Calculated properties

TaN (space group P-6m2), Cl migration by the interstitial mechanism, at rest Cl takes a site of N and pushes that atom out, in the fastest direction, along [001], under 1 bar each of HCl and H2, as if the solution stayed dilute and no compound formed by r2SCAN + harmonic transition-state theory (remark: not checked against measurements; the small cell strains the interstitial, raising its energy; the small cell strains the saddle, raising its energy; a lower path may have been missed; reaching this path from the most stable site may cost more) => log10 permeability in atoms/(m·s) at 100 °C -175.8, log10 permeability in atoms/(m·s) at 400 °C -89.9, log10 permeability in atoms/(m·s) at 800 °C -50.0
SiO₂/Si(001) structure after nitridation, O atom (bonded to 2 Si at 1.62 to 1.64 Å with an angle of 129°; 2.8 Å from the defect's centre; 4.9 Å into the amorphous SiO2 from the interface) at a Si dangling bond (backed by three O) with added OH (charge 0; 5.4 Å into the amorphous SiO2 from the interface) in a stack by r2SCAN ΔSCF on HSE06 geometries (remark: atoms' shifts narrowly missed their lab check; one small model of the interface) => XPS binding-energy shift of O 1s from the same atom's defect-free value 0.35 eV
lone lead adatom on monolayer MoTe₂ by r2SCAN+rVV10 (remark: this method missed its lab check on metal adatoms) => ΔE_ads from the free atom (negative = exothermic) -1.130 eV
the gas-phase dissociation ScCp2(SiH3)⁻ → ScCp(SiH3) + Cp⁻ by ωB97M-V//ωB97X-D3(BJ) (remark: not checked against measurements) => D(0 K) 3.37 eV
all-amorphous Al₂O₃-on-SiO₂ stack, O atom (bonded to 1 H at 1.00 Å and 2 Al at 1.85 to 1.92 Å; bonded to the added H; 2.6 Å into the amorphous Al2O3 from the interface) at an O vacancy with added 2 H (charge +2; 1.8 Å into the amorphous Al2O3 from the interface) in a stack by HSE06 (remark: one small model of the interface; includes a wider rearrangement of the stack) => O IAO charge (ground state) -0.79 e
NH₃-assisted hydrolysis of the Si–H bond in Si(OH)₃-H in aqueous solution, 3 additional explicit water molecules, 1 M etchant, associative pathway, not the lowest path found by r2SCAN-D4/SMD//B3LYP-D4 (remark: this method missed its lab check) => Gibbs energy of activation at 25 °C taken as the largest increase from the reactants or any preceding minimum 59.4 kJ mol⁻¹
pristine (010) facet of β-phase Ga₂O₃, O atom (bonded to Mo, and to Ga of the surface) of intact adsorbed MoO2Cl2, adsorption density 0.73 nm⁻² by r2SCAN ΔSCF on r2SCAN+rVV10 geometries (remark: not checked against measurements; the surface is metastable, as it has a lower form; at best metastable, as a reacted form is lower) => O 1s binding-energy shift excluding final-state relaxation, relative to O bound to Mo in gaseous MoO₂Cl₂ -0.03 eV
zinc-blende InP (space group F-43m), Mg on In's site next to P on In's site, charge 0, C1 symmetry, local vibrational mode: the 7th highest of 12 found about its light atoms, mostly of atoms other than the defect's P and Mg, in a phonon gap by r2SCAN (remark: further local modes may be missing) => fractional contribution to the mode kinetic energy from one P neighbor 2.31 Å from the defect's P 0.45, fractional contribution to the mode kinetic energy from one P neighbor 2.30 Å from the defect's P 0.18, fractional contribution to the mode kinetic energy from one P neighbor 2.25 Å from the defect's P 0.15, fractional contribution to the mode kinetic energy from one P neighbor 2.61 Å from the defect's P 0.07, squared amplitude of the normalized mass-weighted eigenvector on an In atom close to the defect 0.02
amorphous-phase SiO₂, one HF molecule, at one cell's bottleneck, in a ring of 9 Si and 9 O atoms, centred 2.34 Å from the nearest atom of the undisturbed glass, closest contact H to O 1.68 Å by r2SCAN+rVV10 (remark: a learned potential made the glass) => jump length across the barrier 4.9 Å, Δr_max of the glass atoms (initial to final state of the jump) 0.4 Å, hopping barrier for that one jump from its shallower minimum, using coarser settings 0.37 eV, activation energy for that single hop out of the deeper well (coarser computational settings) 0.48 eV
θ-aluminium oxide (space group C2/m), silicon-silicon pair (Si(Al)–Si(Al)), charge +1, spin 1/2, on the Al site with 4 O at a mean 1.77 Å and the Al site with 4 O at a mean 1.77 Å, about Cs symmetry, nucleus: Si with 4 O at 1.67 to 1.73 Å, part of the defect and with the most spin, mean of 2 alike by PBEsol on HSE06 geometries (remark: this charge is never the stable one) => N↑ − N↓ in the atom's Voronoi cell 0.249 electrons
polar orthorhombic (Pca21) ZrO₂ with V on 3.12% of the cation sites and N on 1.56% of the anion sites, stress-free, one Zr₃₁VO₆₃N SQS, monodomain, 1 = long axis, 3 = polarization direction with fluorite as the nonpolar reference by r2SCAN (remark: not checked against measurements) => piezoelectric coefficient e31 -2.31 C/m², piezoelectric coefficient e32 -2.06 C/m², piezoelectric coefficient e15 -0.40 C/m², piezoelectric coefficient e24 0.73 C/m²
shorted FeCAP made of (001)-oriented Pca21 ZrO₂ and W(110) electrodes, 8 cation planes thick, bcc W strained to fit the film, abrupt single-domain model, polarization counted from cubic fluorite, with 1/2 H added for each outermost cation at its top interface, at the bottom electrode by PBEsol on r2SCAN+rVV10 geometries (remark: the same calculation in r2SCAN+rVV10 missed its lab check; includes any change in the interface's bonding) => electron barrier change ΔΦn upon polarization switching (away from the electrode minus toward it) -0.32 eV